DFT results

When a substitutional silicon impurity at the nitrogen site (Si$_\text{N}$) in gallium nitride (charge 0, spin 1/2, about C1 symmetry, nucleus: Ga with 4 N at 1.92 to 1.95 Å, 5.0 Å from the atom with the most spin) is calculated with HSE, the quadrupole coupling eQVzz/h of ⁶⁹Ga is -7.40 MHz, the field-gradient asymmetry η is 0.41, the net spin on the atom (in its Voronoi cell) is 0.006 electrons, the net s spin on the atom (in its PAW sphere) is 0.001 electrons, the net p spin on the atom (in its PAW sphere) is 0.004 electrons and the net d spin on the atom (in its PAW sphere) is 0.002 electrons. We ran PBEsol on HSE06 geometries on a pair made of a substitutional carbon impurity at the oxygen site and a substitutional nitrogen impurity at the oxygen site (C$_\text{O}$–N$_\text{O}$) in monoclinic gallium oxide (charge 0, spin 1/2, on the O site with 3 Ga at a mean 1.87 Å and the O site with 3 Ga at a mean 1.87 Å, about Cs symmetry, nucleus: Ga with 3 O at 1.83 to 1.86 Å and 1 C at 2.05 Å, 2.05 Å from the atom with the most spin, mean of 2 alike) (remark: this charge is never the stable one) and found that its quadrupole coupling eQVzz/h of ⁶⁹Ga is -22.2 MHz and its net spin on the atom (in its Voronoi cell) is 0.071 electrons. We ran r2SCAN on HSE06 geometries on Si on Ga's site next to Zn on Ga's site in InGaZnO4 [P2/m] (Ga and Zn ordered in rows, charge +1, spin 1/2, about C1 symmetry, nucleus: Ga with 5 O at 1.85 to 2.14 Å, 1.94 Å from the atom with the most spin) and found that its quadrupole coupling eQVzz/h of ⁶⁹Ga is 13.8 MHz and its net spin on the atom (in its Voronoi cell) is -0.009 electrons.